Calculated properties

* ZrSnGeSiO8 (space group No. 6): PBEsol (remark: doubtful: the cell and its end members may not have kept one structure) ΔE_mix vs. Pm Sn2GeSiO8 and Pm Zr2GeSiO8 2.486 meV atom⁻¹